Computed values

monoclinic HfO₂, diffusion of interstitial Ag, path: the lowest for long-range travel within one plane, charge +2; r²SCAN (remark: a rival form or path lies close; the supercell may bias an open shell's anisotropy; not checked against measurements); dE_m/dε for in-plane biaxial strain, (001) plane (ε > 0 in tension) -180 meV/%; change in migration barrier per unit tensile strain, uniaxial stress along [100] -16 meV/%